Compound  Symmetry  Case  Method  Difference in total cell magnetic moment (with minus without one interstitial Al atom) [Bohr magnetons]
Y$_{4}$ZnSi$_{3}$  Pmm2  Al$_{i}$  r²SCAN  -0.29
Zn5Te4Se  P3m1  interstitial Al  r2SCAN+rVV10  0.00